crystal, symmetry, system, method, result
α-lithium nitride, -, "+1% biaxial strain in the (0001) plane, other dimensions held", PBEsol, mean nearest-neighbour distance 2.015 angstrom; distance from lithium to the closest atom in its first coordination shell 1.925 angstrom; longest Li–neighbour distance in the first coordination sphere 2.105 angstrom
RuIr3Ni2Si3, "P3m1, No. 156", "-3% uniaxial strain along [0001], other dimensions held", r²SCAN, mean nearest-neighbour distance 2.331 angstrom; distance from silicon to the closest atom in its first coordination shell 2.217 angstrom; longest Si–neighbour distance in the first coordination sphere 2.638 angstrom